compound & space group & method & G_0W_0 lifetime τ$_{e}$ at E − E$_{CBM}$ = 15 eV [fs] \\
\hline
AgAuO3 & C2 & G₀W₀@r2SCAN & 0.94 \\
MgHgCd2S4 & I-42m & G₀W₀@r2SCAN & 0.68 \\